First-principles data

the Ta2W2B (190) surface (Cmcm) was studied in r2SCAN meta-GGA, where its specific surface energy equals 3.4 J/m².
Within r2SCAN meta-GGA, the (110) surface of chalcopyrite ZnGeAs2 (I-42d) is found to have a specific surface energy of 0.7 J/m².
Within r2SCAN meta-GGA, the Sc3Hf2TaB12 (10-11) surface (P6/mmm) is found to have a specific surface energy of 3.3 J/m².
Within r2SCAN meta-GGA, the (010) surface of AgZn3 (Pmmn) is found to have a specific surface energy of 0.9 J/m².
the Y4Tc6RuRh (10-10) surface (P-3m1) was studied in r2SCAN meta-GGA, where its specific surface energy equals 1.9 J/m².
Within r2SCAN meta-GGA, the LiMnIr6 (331) surface (Fm-3m) is found to have a specific surface energy of 2.4 J/m².
the OsSiS (110) surface (Pmn21) was studied in r2SCAN meta-GGA, where its specific surface energy equals 1.4 J/m².
Within r2SCAN meta-GGA, the SnGe (0001) surface (R-3m) is found to have a specific surface energy of 0.8 J/m².
the Sr8BiSb3Se2 (010) surface (C2) was studied in r2SCAN+rVV10 (remark: perhaps lowered by a distortion), where its specific surface energy equals 0.6 J/m².
Within r2SCAN meta-GGA, the Pd16Se7 (321) surface (I-43m) (remark: perhaps lowered by a distortion) is found to have a specific surface energy of 0.9 J/m².
the CdGa2SnP4 (110) surface (I-4) was studied in r2SCAN+rVV10 (remark: may be polar), where its specific surface energy equals 1.0 J/m².
the NdCrB4 (110) surface (Pbam) was studied in r2SCAN meta-GGA, where its specific surface energy equals 2.5 J/m².